Compound	Symmetry	System	Theory	Volume of the crystal at 1500 K from ab initio molecular dynamics [Å³ per atom]
Ta4GaC3	P63/mmc	temperature: 1500, phases: crystal	r2SCAN meta-GGA	13.13